[LDA+U] ZnHgSSe [Cc] (remark: doubtful: it includes the strain energy of another functional's geometry): energy of mixing from Hg2SSe and Zn2SSe in the I-42d structure = 6.436 meV/atom